compound; system; functional; remark; adsorption energy (negative if bound) [eV]
O3_ad on the iridium (111) facet already bearing Cp ligands at a surface density of 1.9 nm⁻²; 1.61 nm² cell; RPBE//rev-vdW-DF2; "the same calculation in rev-vdW-DF2 missed its lab check on clean surfaces; includes a transfer of charge that depends on the cell, and is probably overstated; an adsorbed state may be short-lived; only a state on top of the layer, and a chemisorbed one may have been missed; it may split as it lands; the layer has a lower arrangement that the search missed"; -0.55